First-principles data

crystal  symmetry  case  functional  remark  pair binding energy (Si vacancy and Pd vacancy, positive if bound) [eV]
palladium monosilicide (PdSi)  Pnma  V_PdV_Si  RPBE  not checked against measurements  0.12